First-principles data

tetragonal Fe₄Co₃Ni intermetallic (space group #123), under uniaxial strain of +1.5% in the [110] direction by WC -> density of states within about 0.2 eV of the Fermi level 1.056 states/eV per atom, spin polarisation near the Fermi level -71.46 %, largest spin moment on one atom 2.784 μB
trigonal scandium indium nitride (ScInN₂) (space group #156), biaxially strained by -3% in the (0001) plane by DFT-PBE -> volume 15 Å³ per atom
tetragonal Fe₆CoPt intermetallic (space group #123), biaxially strained by +1% in the (001) plane by DFT-PBEsol -> lattice constant a 4.083 Å, lattice constant c 5.688 Å, density 10.32 g/cm³, mean distance to the nearest neighbour 2.467 Å, shortest distance from Co to its first shell of neighbours 2.446 Å, longest distance from Co to its first shell of neighbours 2.446 Å
alpha-HgI₂ (space group #137) by MACE-MPA-0+D3(BJ) (machine-learned potential) -> shear modulus (Hill average) 3.05 GPa, Young's modulus (Hill average) 8.19 GPa, elastic constant C11 18.36 GPa, elastic constant C12 4.18 GPa, elastic constant C13 6.17 GPa, elastic constant C33 10.02 GPa [experiment: shear modulus 5.85 GPa (tetragonal, 293 K, Hill average of single-crystal elastic constants, ultrasonic pulse)]
tetragonal hafnium titanium oxide (HfTi₃O₈) (space group #115), biaxially strained by +0.5% in the (100) plane by SevenNet-0+D3(BJ) (machine-learned potential) -> volume 12 Å³ per atom
trigonal GaAlBN₃ (space group #156) by DFT-r2SCAN -> lattice constant a 2.969 Å, lattice constant c 7.288 Å, density 4.465 g/cm³, mean distance to the nearest neighbour 1.732 Å
monoclinic titanium hafnium tantalum oxide (TiHf₂TaO₈) (space group #3) by MACE-MPA-0 (machine-learned potential) (remark: without LO-TO splitting) -> highest zone-center phonon frequency 712 cm⁻¹
LuYAl2O6 (space group P-3m1) by MACE-MPA-0+D3(BJ) (machine-learned potential) -> formation energy -3.5 eV per atom